First-principles data

formula	symmetry	case	method	result
Sc4Ga3BN8	Pm	on the lattice of In4Ga3BN8	PBE	theoretical smallest direct gap 1.871 eV
AlBNAs	P-6m2	at 4.5 GPa	LDA	volume 13.3 Å³/atom